Computed values

| compound | functional | Hirshfeld atomic charge q(B) in the product [e] | Hirshfeld atomic charge q(Si) in the product [e] |
|---|---|---|---|
| insertion reaction BBr3 + SiF2 → BBr2SiBrF2 in the gas phase | ωB97X-D3(BJ) | 0.02 | 0.40 |